First-principles data

* interstitial hydrogen near the interface between amorphous Hf₀.₅Zr₀.₅O₂ and the underlying amorphous SiO₂, distance to interface 1 = 4.5 Å, in a-Hf₀.₅Zr₀.₅O₂, CN(O) = 1 at q = +2, CN(Hf) = 1 and CN(Zr) = 1 at q = -2: HISS (remark: one site in one model; the glass itself may hold the carrier; the same calculation in HSE06 missed its lab check) E_t − E_v (+2/+1), a-Hf₀.₅Zr₀.₅O₂ 0.63 eV